According to DD-RSH-CAM, substitutional Mo on the Ti site (Mo_Ti) in rhombohedral BaTiO3 (remark: a charge may not be stable; the carriers may be the host's own; a further charge may be stable) has a lowest thermodynamically stable charge state of -2 e.
At the HSE06 level, substitutional Ge on the As site (Ge_As) in InAl3As4 (P-43m, no. 215) (an ordered alloy) (remark: not checked against measurements) shows a lowest thermodynamically stable charge state of -1 e.